crystal; system; method; remark; intrinsic-atomic-orbital (IAO) charge of C (ground state) [e]
4H-SiC(11̄00)/SiO₂ interface structure; "C atom (bonded to 1 C at 1.56 Å and 3 Si at 1.90 to 1.95 Å; bonded to the added C; 1.1 Å into the 4H-SiC from the interface) at interstitial C (charge -1; spin moment 1 μB; 0.9 Å into the 4H-SiC from the interface) in a stack"; HSE06 hybrid DFT; "one small model of the interface; includes a wider rearrangement of the stack; atoms move off their sites"; -0.76
Al2O3 on 4H-SiC(0001); "C atom (bonded to 1 F at 1.48 Å and 3 Si at 1.88 to 1.90 Å; bonded to the added F; 1.1 Å into the 4H-SiC from the interface at the C face (000-1) of 4H-SiC) at a C dangling bond (backed by three Si) with added F (charge 0; 0.4 Å into the 4H-SiC from the interface at the C face (000-1) of 4H-SiC) in a stack"; HSE06 hybrid DFT; "one small model of the interface; includes a wider rearrangement of the stack"; -0.52